Computed values

r²SCAN+rVV10 predicts that Cs2In7Sb [P4mm] (wavelength: 633, thickness: 10) has a lowest principal plasma energy of 1.56 eV, a second-highest principal plasma energy divided by the highest of 1, a 633 nm reflectivity of 58 %, a localized surface plasmon resonance quality factor −ε1/ε2 at 633 nm of 0.02, a L* colour parameter of 78 and an a* (CIE 1976 L*a*b*) of 4.
r2SCAN gives Th2ZnGa3 [Fmmm] (wavelength: 633, thickness: 10) a lowest principal plasma energy of 2.94 eV, a second-highest principal plasma energy divided by the highest of 0.99, a 633 nm reflectivity of 55 %, a localized surface plasmon resonance quality factor −ε1/ε2 at 633 nm of 0.00, a L* colour parameter of 78 and an a* (CIE 1976 L*a*b*) of 3.